Calculated properties

Calculations on a (001) film of TiO2 (about 9 Å thick, with Se for the outermost O) with r2SCAN yield an ionization potential of 6.96 eV.